According to SCAN, HfN4TiZr2 [C2/m] (+1% [001] uniaxial strain) has a density of states within about 0.2 eV of the Fermi energy of 0.365 states/eV per atom.
According to r²SCAN, trilithium tantalate [Pmn2_1] (+1% [001] uniaxial strain) has a largest Li–ligand distance in the first coordination shell of 2.054 angstrom.
At the PBE level, AlB2N3 [Cm] (-1% [001] uniaxial strain) shows an elastic strain energy of 0.538 meV/atom and an applied uniaxial stress (σ > 0 for tension) of -1.848 GPa.
According to PBEsol, zircon-type scandium(III) phosphate (-1.5% [110] uniaxial strain) has an elastic strain energy of 0.893 meV/atom and an applied uniaxial stress (σ > 0 for tension) of -1.702 GPa.
At the PET-OMat-S (machine-learned potential) level, Ni3Cu3Si2 [Pmm2] shows a K_0 of 177 GPa.
According to MACE-MPA-0 (machine-learned potential), O9Ru2SnSr3 [P4/mmm] (+1% (110) biaxial strain) has an elastic strain energy of 2.069 meV/atom and a mean in-plane stress (negative in compression) of 2.509 GPa.
At the r²SCAN level, sodium ferrate(VI) [Cmcm] (↑↓↑↓ spin stacking of (001) planes) shows a net magnetization of 0.00 μ_B/atom.
According to PET-OMat-S (machine-learned potential), Ge7C [Cm] has a formation energy per atom of 0.27 eV/atom.